First-principles data

crystal	symmetry	method	optical reflectivity R at 450 nm [%]	optical reflectivity R at 550 nm [%]	optical reflectivity R at 633 nm [%]	optical reflectivity R at 650 nm [%]
IrMg2Rh	Fm-3m, #225	r²SCAN	49	57	65	67
ordered Ta0.625Nb0.375	P4/mmm, #123	r²SCAN	47	41	49	54
NdRh3B	Pm-3m	r²SCAN	59	52	54	54
Ba2CuPd2	Immm, #71	r²SCAN	43	40	46	48
Sr2Pt2Ga	C2/c	r²SCAN	50	53	54	54
GeHfRh5	P4/mmm, #123	r²SCAN	59	51	55	57
palladium monoselenide	R3m, #160	r²SCAN	56	56	60	61
AgAs3La2Pd4	P-4m2, #115	r²SCAN	45	43	43	44
Bi2RhSc6	P-62m, #189	r²SCAN	41	37	41	41
MoZn4Zr	F-43m, #216	r²SCAN	51	51	53	53
L10 CoPd	-	r²SCAN	61	66	69	69
AgPd6Zn5	Immm, #71	r²SCAN	51	56	61	62
AuGa4NiY2	Amm2, #38	r²SCAN	52	53	54	55
Zr6NiAs2	P-62m	r²SCAN	48	54	53	52
Au3Ba2Ge4Pt	P-4m2, #115	r²SCAN	43	56	52	52
Ba2YIn2Bi4	C2/m	r2SCAN+rVV10	48	44	43	42